Computed values

Q: What does r2SCAN give for tetragonal yttrium protactinium arsenide (YPaAs2) (I4_1/amd, No. 141)?
A: The crystallographic density Dx is 7.94 g/cm³, the E_compound − E_competing phases is 25 meV per atom, the atomisation energy per atom is 5.55 eV per atom and the total density of states (TDOS) at EF is 0.92 per eV per atom.

Q: What does HSE06 give for tetragonal hafnium zirconium oxide (HfZr2O6) (P4_2/mnm, No. 136)?
A: The volume is 12.7 A^3/atom.

Q: What does HSE06 give for Zn9GeF20 (C2/m)?
A: The volume is 12.1 A^3/atom.

Task: estimate the r²SCAN+rVV10 result for the (101) facet of orthorhombic lithium strontium arsenide (LiSrAs) (Pnma, No. 62).
Answer: E_surf 0.86 J m⁻²

Task: estimate the PBEsol result for monoclinic intermetallic CuAg17Zn12Al6 (Pm, No. 6).
Answer: volume 15.3 A^3/atom

Task: estimate the RPBE result for the tetragonal BeCo4GeB2 (001) surface (I4/mcm, No. 140) (slab: large).
Answer: ΔE_COOH* (RPBE) -0.53 eV, ΔE_HCOO* (RPBE) -0.77 eV and difference in adsorption energies ΔΔE_ads(COOH − HCOO) at the RPBE level 0.24 eV

Task: estimate the r2SCAN result for trigonal YIn5B6O18 (P-3, No. 147).
Answer: crystallographic density Dx 5.25 g/cm³, E_compound − E_competing phases 6 meV per atom and atomisation energy per atom 5.94 eV per atom

Task: estimate the r2SCAN result for hexagonal iron gallium antimonide (Fe6GaSb3) (P6_3/m, No. 176).
Answer: maximum magnetic moment on an individual atom 2.84 Bohr magnetons, μ0M 1.12 T, absolute spin polarisation at the Fermi level 12 % and energy gain of the FM state over the most stable alternative spin configuration 63 meV per magnetic atom

Task: estimate the r2SCAN result for monoclinic silver lead gold oxide (AgPbAuO2) (C2/c, No. 15).
Answer: net magnetic moment μ 0.00 Bohr magnetons per atom

Q: What does DD-RSH-CAM with spin-orbit coupling give for orthorhombic In2ZnGeN4 (Pmn2_1, No. 31)?
A: The calculated VBM–CBM gap is 1.88 eV.

Q: What does r2SCAN give for barium tungstate-II?
A: The G is 33 GPa and the Young's modulus (Y) is 84 GPa.

Task: estimate the the study of a defect (r²SCAN, against HSE06's band edges, with one trapped carrier's self-interaction removed) result for a Sb dopant on a Te site (Sb_Te) in monoclinic zinc aluminum telluride (Zn2Al2Te5) (P2_1, No. 4).
Answer: E_f(defect) at EF = (EV + EC)/2 for the most favorable chemical potentials 0.69 eV

Q: What does r²SCAN0 give for trigonal barium mercury hafnium oxide (Ba24HgHf5O36) (P-3, No. 147)?
A: The heat of formation is -2.96 eV per atom.

Q: What does r²SCAN+U give for triclinic Mo7Si15BAsO48 (P1, No. 1) (remark: the magnetic order is undecided)?
A: The net magnetic moment μ is 0.03 Bohr magnetons per atom.

Q: What does r²SCAN+U give for triclinic magnesium titanium vanadium oxide (Mg15TiV4O20) (P-1, No. 2)?
A: The crystallographic density Dx is 4.07 g/cm³ and the E_compound − E_competing phases is 35 meV per atom.

Q: What does r2SCAN give for the (110) surface of Pb2CoTaO6 (Fm-3m) (no spin) (remark: may be polar)?
A: The E_surf is 2.46 J m⁻².

Q: What does r²SCAN+rVV10 give for Rb4Si5O12 (P-4)?
A: The G is 18 GPa and the Young's modulus (Y) is 35 GPa.

Task: estimate the r2SCAN result for trigonal lead iridium oxide (PbIr2O6) (P-31m, No. 162).
Answer: G 44 GPa and Young's modulus (Y) 114 GPa

Q: What does r²SCAN+rVV10 give for tetragonal cesium copper tungsten telluride (CsCuWTe4) (I-4, No. 82)?
A: The crystallographic density Dx is 6.21 g/cm³, the E_compound − E_competing phases is 49 meV per atom and the atomisation energy per atom is 3.69 eV per atom.

Q: What does r2SCAN give for tetragonal titanium zinc germanide (TiZnGe) (I4/mmm, No. 139)?
A: The volume is 15.4 A^3/atom.

Q: What does HSE06 give for cubic radium indium niobium oxide (Ra2InNbO6) (Fm-3m, No. 225)?
A: The calculated VBM–CBM gap is 5.07 eV.

Task: estimate the r²SCAN+rVV10 (on a learned potential's structures, which DFT didn't relax again where its forces were small, with any size correction from that potential's own relaxations) result for TlInCl2 (P213).
Answer: 3D percolation barrier for vacancy-mediated Cl migration 0.43 eV

Q: What does r²SCAN+rVV10, with faces that a learned potential relaxed and DFT didn't give for CsSc6Sb2Te7 (P-31m)?
A: The energy of formation of a 5 nm nanocrystal based on surface slabs optimised with an ML potential instead of DFT is -1.202 eV per atom.

Q: What does r2SCAN give for PdInSn (P42/mmc)?
A: The heat of formation is -0.43 eV per atom.